Q: What does OFR2 give for Ti3MoIr2 [Cmmm]?
A: The density of states within about 0.2 eV of the Fermi energy is 0.416 states/eV per atom.

Task: estimate the TM result for In2GaAs2Sb [P3m1].
Answer: density of states within about 0.2 eV of the Fermi energy 0.054 states/eV per atom

Task: estimate the rev-vdW-DF2 result for Ge1 La1 N1 Pd1 [P4/nmm].
Answer: density of states within about 0.2 eV of the Fermi energy 0.404 states/eV per atom

Q: What does DFT-PBEsol give for C1 In1 La1 Ti2 [P4/mmm]?
A: The density of states within about 0.2 eV of the Fermi energy is 0.891 states/eV per atom, the electron spin polarization in an energy window around EF is 15.65 %, the modulus of rigidity (Hill average) is 53.17 GPa, the polycrystalline Young's modulus (Hill) is 136.2 GPa, the C11 is 201.1 GPa and the C12 is 99.38 GPa.

Task: estimate the DFT-PBEsol result for Sc2Si [P4/nmm].
Answer: density of states within about 0.2 eV of the Fermi energy 0.854 states/eV per atom, direction-averaged Drude plasma frequency 2.554 eV, ωp (basal plane) 2.636 eV, intraband plasma energy for polarisation parallel to the c axis 2.383 eV, directionally averaged resistivity–mean free path product 19.27 10⁻¹⁶ Ω m² and product of resistivity and electron mean free path in the ab plane 17.29 10⁻¹⁶ Ω m²

Q: What does DFT-PBEsol give for Hf2V2N3 [I4/mmm]?
A: The density of states within about 0.2 eV of the Fermi energy is 0.528 states/eV per atom, the modulus of rigidity (Hill average) is 152.1 GPa, the polycrystalline Young's modulus (Hill) is 379.1 GPa, the C11 is 559.3 GPa, the C12 is 77.41 GPa and the C13 is 131.8 GPa.

Task: estimate the SCAN result for Ta4 V1 W1 [P4/mmm].
Answer: density of states within about 0.2 eV of the Fermi energy 1.205 states/eV per atom

Task: estimate the OFR2 result for TaMo2Si6 [C222].
Answer: density of states within about 0.2 eV of the Fermi energy 0.286 states/eV per atom

Task: estimate the r²SCAN+D3(BJ)-ATM result for S5 Se1 V3 [P3m1].
Answer: density of states within about 0.2 eV of the Fermi energy 0.244 states/eV per atom, electron spin polarization in an energy window around EF -68.99 % and largest single-site spin moment (m_max) 0.970 Bohr magnetons

Task: estimate the DFT-HSE06 result for Ti4AsSiN2 [P-6m2].
Answer: density of states within about 0.2 eV of the Fermi energy 0.363 states/eV per atom, modulus of rigidity (Hill average) 106.3 GPa, polycrystalline Young's modulus (Hill) 270.6 GPa, C11 284.3 GPa, C12 141.0 GPa and C13 141.9 GPa

Task: estimate the rVV10 result for Al1 Pd2 Y3 [P4/mmm].
Answer: density of states within about 0.2 eV of the Fermi energy 0.618 states/eV per atom

Q: What does DFT-r2SCAN give for Ag1 Cu1 Hf1 [I4mm]?
A: The density of states within about 0.2 eV of the Fermi energy is 0.547 states/eV per atom, the mean Fermi speed is 2.732 10⁵ m/s, the direction-averaged Drude plasma frequency is 3.039 eV, the ωp (basal plane) is 3.302 eV, the intraband plasma energy for polarisation parallel to the c axis is 2.430 eV and the directionally averaged resistivity–mean free path product is 19.80 10⁻¹⁶ Ω m².

Q: What does DFT-r2SCAN give for C1 Mg1 Mn1 Ni2 [P4/mmm] (remark: not the ground state)?
A: The density of states within about 0.2 eV of the Fermi energy is 0.653 states/eV per atom, the electron spin polarization in an energy window around EF is 15.78 % and the largest single-site spin moment (m_max) is 3.076 Bohr magnetons.

Q: What does DFT-r2SCAN give for Ba2SrCaCu [P4/mmm] (on the lattice of Ba2SrCaAg)?
A: The density of states within about 0.2 eV of the Fermi energy is 0.987 states/eV per atom, the direction-averaged Drude plasma frequency is 2.301 eV, the ωp (basal plane) is 2.342 eV, the intraband plasma energy for polarisation parallel to the c axis is 2.217 eV, the directionally averaged resistivity–mean free path product is 37.89 10⁻¹⁶ Ω m² and the product of resistivity and electron mean free path in the ab plane is 38.05 10⁻¹⁶ Ω m².

Q: What does rev-vdW-DF2 give for N1 Zr2 [Pnnm]?
A: The density of states within about 0.2 eV of the Fermi energy is 0.517 states/eV per atom and the ΔE (vs. P42/mnm phase) is -0.02 meV per atom.

Task: estimate the vdW-DF-C09 result for L12 Pt3Ni [Pm-3m] (+2.25% shear strain between [110] and [001]).
Answer: density of states within about 0.2 eV of the Fermi energy 1.596 states/eV per atom, mean Fermi speed 2.939 10⁵ m/s, largest single-site spin moment (m_max) 0.723 Bohr magnetons and shear stress 2.468 GPa